DFT results

Q: What does PET-OMat-S (machine-learned potential) give for a neutral Si antisite on the Cu site (Si_Cu) in hexagonal CuSiTb [P63/mmc, hexagonal] (24-atom cell, μi = μi(pure element))?
A: The formation energy is -0.2 eV.

Task: estimate the r2SCAN meta-GGA result for a neutral As-site vacancy (V_As) in hexagonal AsRhSr [P63/mmc, hexagonal] (24-atom cell, μi = μi(pure element)).
Answer: formation energy 3.3 eV

Task: estimate the r2SCAN meta-GGA result for a neutral F-site vacancy (V_F) (2-fold site) in K2NiF4-type potassium tetrafluorozincate (35-atom cell, μi = μi(pure element)).
Answer: formation energy 6.2 eV

Q: What does DFT (PBEsol) give for a neutral In-site vacancy (V_In) (site 2 of 4) in tetragonal CaIn9Y2 [P4/mmm, tetragonal] (24-atom cell, μi = μi(pure element)) (remark: doubtful)?
A: The formation energy is 1.2 eV.

Q: What does r²SCAN+D4 give for a neutral N-site vacancy (V_N) (next to 1 Al and 3 Ga) in monoclinic Al3Ga4N3P4 [Cm, monoclinic] (42-atom cell, μi = μi(pure element)) (remark: doubtful: it includes the strain energy of another functional's geometry)?
A: The formation energy is 3.3 eV.

Task: estimate the DFT-LDA result for a neutral Zn self-interstitial (Zn_i) in rhombohedral CdS3TeZn3 [R3m, rhombohedral] (32-atom cell, μi = μi(pure element)) (remark: doubtful: it includes the strain energy of another functional's geometry).
Answer: formation energy 1.5 eV

Task: estimate the TM result for a neutral P-site vacancy (V_P) (site 1 of 3) in monoclinic As3GaIn5P3 [Pm, monoclinic] (24-atom cell, μi = μi(pure element)) (remark: doubtful: it includes the strain energy of another functional's geometry).
Answer: formation energy 2.3 eV

Q: What does r2SCAN meta-GGA give for a neutral Al-site vacancy (V_Al) in tetragonal Al2Fe3Ti [P4/mmm, tetragonal] (24-atom cell, μi = μi(pure element)) (remark: doubtful: it includes the strain energy of another functional's geometry)?
A: The formation energy is 2.6 eV.

Q: What does DFT (PBEsol) give for a neutral C-site vacancy (V_C) (site 3 of 3) in rhombohedral Al2C3Nb2Ti3 [R3m, rhombohedral] (40-atom cell, μi = μi(pure element))?
A: The formation energy is 3.2 eV.

Task: estimate the PET-MAD-S 1.6 (machine-learned potential) result for a neutral Ca-on-La antisite in CaLa2Cu2Al7 [C2/m] (36-atom cell, from the pure elements).
Answer: formation energy 0.4 eV

Q: What does r²SCAN+D3(BJ) give for a neutral Ta-on-Te antisite (2-fold site) in TaTe5 [Cmcm] (36-atom cell, Ta-rich) (remark: doubtful)?
A: The formation energy is 1.3 eV.

Q: What does PET-OMat-S (machine-learned potential) give for a neutral In interstitial in InMnTiS3 [Cmcm] (36-atom cell, from the pure elements) (remark: not the ground state)?
A: The formation energy is 1.8 eV.

Q: What does r2SCAN meta-GGA give for a neutral Ga antisite on the Sb site (Ga_Sb) in tetragonal Ga2Ni5Sb [I4/mmm, tetragonal] (32-atom cell, μi = μi(pure element))?
A: The formation energy is -0.5 eV.

Task: estimate the SevenNet-0 (machine-learned potential) result for a neutral W-site vacancy (v_W) (site 1 of 3) in trigonal CN3VW3 [P3m1, trigonal] (32-atom cell, μi = μi(pure element)).
Answer: formation energy 2.2 eV

Q: What does SevenNet-l3i5 (machine-learned potential) give for a neutral Ni antisite on the Co site (Ni_Co) in tetragonal CoFeNiPt [I-4m2, tetragonal] (32-atom cell, μi = μi(pure element))?
A: The formation energy is -0.3 eV.

Q: What does HSE06 hybrid DFT give for a neutral Cr vacancy (site 3 of 3) in CsCr5S8 [C2/m] (28-atom cell, from the pure elements) (remark: not the ground state; doubtful: it includes the strain energy of another functional's geometry)?
A: The formation energy is 5.4 eV.